Simulation summary

When the (11-20) facet of Rh2Co5 (R-3m) (film 3.8 angstroms in thickness) is calculated with r2SCAN meta-GGA, the surface energy per unit area is 2.4 J/m².